Simulation summary

| Crystal | Space group | System | Method | Remark | Result |
|---|---|---|---|---|---|
| AuBTi | No. 164 | - | LDA | - | near-Fermi-level density of states (DOS, window half-width ≈ 0.2 eV) 0.437 states/eV per atom |
| S₃Ti₂ | No. 12 | at the lattice parameters of Sc₂S₃ | PBEsol | - | near-Fermi-level density of states (DOS, window half-width ≈ 0.2 eV) 0.840 states/eV per atom; spin polarisation near the Fermi level 0.69 %; largest atomic spin magnetic moment 0.094 Bohr magnetons |
| HfZr2TiN4 | Pmm2 | - | r2SCAN+SOC | - | near-Fermi-level density of states (DOS, window half-width ≈ 0.2 eV) 0.358 states/eV per atom |
| ZrCu2Sn | Fm-3m | - | mBEEF | - | near-Fermi-level density of states (DOS, window half-width ≈ 0.2 eV) 0.390 states/eV per atom; Fermi velocity averaged over the Fermi surface 5.220 10⁵ m/s |
| Co₃Ni₂Rh | No. 123 | - | r2SCAN+rVV10 | - | near-Fermi-level density of states (DOS, window half-width ≈ 0.2 eV) 0.869 states/eV per atom; spin polarisation near the Fermi level -62.64 %; largest atomic spin magnetic moment 2.064 Bohr magnetons |
| AlO₆V₃ | No. 146 | - | PBEsol | not the ground state | near-Fermi-level density of states (DOS, window half-width ≈ 0.2 eV) 0.723 states/eV per atom; spin polarisation near the Fermi level 88.11 %; Hill-averaged shear modulus GH 56.88 GPa; polycrystalline Young's modulus (Hill) 114.4 GPa; elastic modulus C11 78.45 GPa; elastic modulus C12 8.85 GPa |
| AuNi₂W | No. 123 | at the lattice parameters of WNi₂Cu | LDA | - | near-Fermi-level density of states (DOS, window half-width ≈ 0.2 eV) 0.506 states/eV per atom; Fermi velocity averaged over the Fermi surface 4.902 10⁵ m/s |
| TaNb3Mo4 | Pmmm | - | AM05 | - | near-Fermi-level density of states (DOS, window half-width ≈ 0.2 eV) 0.609 states/eV per atom |